the sixth transition state in the aqueous cleavage of the Si-N bond of Si(NH2)2-NH in the ring Si(NH2)2NH(SiH2NH)3 (a cluster model of silicon nitride) by water (helped by H3PO4) (3 further explicit waters, etchant at 1 mol/L, associative path; at this point: H transfer) was studied in ωB97M-V/SMD//B3LYP-D4, where its Si-N Wiberg bond order (bond to the leaving group) equals 0.63, its intrinsic atomic orbital charge on the central Si equals 1.74 e and its intrinsic atomic orbital charge on the leaving N equals -1.07 e.

Within ωB97M-V/SMD//B3LYP-D4, the second intermediate for Si-N bond breaking in Si3N4 wet etching by aqueous H3PO4 (cluster model Si(NH2)2(OH)-NHSiH3) (1 further explicit water, etchant at 1 mol/L, associative path; at this point: adduct) is found to have a Si-N Wiberg bond order (bond to the leaving group) of 0.78, an intrinsic atomic orbital charge on the central Si of 1.76 e and an intrinsic atomic orbital charge on the leaving N of -1.18 e.

the intermediate in the aqueous cleavage of the Si-N bond of SiH(OH)2-NHSiH3 (a cluster model of silicon nitride) by H2F3⁻ (3 further explicit waters, etchant at 1 mol/L, associative path; at this point: adduct) was studied in ωB97M-V/SMD//B3LYP-D4, where its Si-N Wiberg bond order (bond to the leaving group) equals 0.32, its intrinsic atomic orbital charge on the central Si equals 1.65 e, its intrinsic atomic orbital charge on the leaving N equals -0.95 e and its Si-F Wiberg bond order (new bond) equals 0.51.